First-principles data

## Ca$_{2}$MnTc$_{3}$O$_{9}$ (Pnma, orthorhombic)
r2SCAN+U results
formation energy from the elements: -2.3 eV atom⁻¹

## Fe$_{4}$GeO$_{8}$ (R3m, rhombohedral), transition: Néel
HSE06 fit to orders results
Curie–Weiss temperature Θ$_{CW}$ from a spin-model fit to HSE06 energies of magnetic orders: -1091 K

## La$_{2}$MoO$_{6}$ (R$\bar{3}$, rhombohedral)
r2SCAN results
K$_{0}$: 63 GPa

## Bi$_{2}$ZnZrO$_{6}$ (P2$_{1}$/c, monoclinic)
r2SCAN+rVV10 results
formation energy from the elements: -2.1 eV atom⁻¹